Computed values

Co3RhN (Pm-3m) by r²SCAN => magnetic moment 1.3 μB/atom
beta-V2N (P-31m) by GGA-PBE => magnetic moment 0.0 μB/atom
UOs2Si2 (I4/mmm) by r²SCAN => magnetic moment 0.0 μB/atom
Sr2MgWO6 (I4/m) by r²SCAN => magnetic moment 0.0 μB/atom
NiMnF6 (I4/m) by r2SCAN+U => magnetic moment 0.6 μB/atom [experiment: NiMnF6 (LiSbF6 type, R-3): saturation moment per atom = 0.569 μB (4.2 K, magnetization vs 1/H)]
V3BC2 (Cmcm) by GGA-PBE => magnetic moment 0.0 μB/atom
CoMnS2 (P-3m1) by r²SCAN => magnetic moment 0.5 μB/atom
CsCrO2 (R-3m) by r2SCAN+U (remark: the magnetic order is undecided) => magnetic moment 0.8 μB/atom
FrAsS2 (Cc) by r²SCAN => magnetic moment 0.0 μB/atom
Rb3Te2S (P-62m) by r2SCAN+rVV10 => magnetic moment 0.0 μB/atom
La3Au4Si4 (Immm) by r²SCAN => magnetic moment 0.0 μB/atom
RuBi4I2 (I4/m) by r2SCAN+rVV10 => magnetic moment 0.0 μB/atom
Cs2Co2O5 (P63) by r²SCAN => magnetic moment 0.0 μB/atom
CdMnI4 (Cm) by r2SCAN+rVV10 (remark: the magnetic order is undecided) => magnetic moment 0.3 μB/atom
BeIn2S4 (Fd-3m) by r²SCAN => magnetic moment 0.0 μB/atom
CuAuI2 (P3121) by r²SCAN => magnetic moment 0.0 μB/atom
HB2O2 (Fdd2) by GGA-PBE => magnetic moment 0.0 μB/atom
Ni2Se3S (R-3) by r2SCAN+rVV10 => magnetic moment 0.0 μB/atom
CaPtZn (F-43m) by r²SCAN => magnetic moment 0.0 μB/atom
Sr2InReO6 (P21/c) by r²SCAN => magnetic moment 0.2 μB/atom
NaMn2SbS (I41md) by r2SCAN+rVV10 => magnetic moment 0.0 μB/atom
SnGeSe2 (Pmn21) by r2SCAN+rVV10 => magnetic moment 0.0 μB/atom
V3Pd2H3 (I4/mmm) by GGA-PBE => magnetic moment 0.0 μB/atom
Sr4FeO5 (Immm) by r2SCAN+rVV10 => magnetic moment 0.0 μB/atom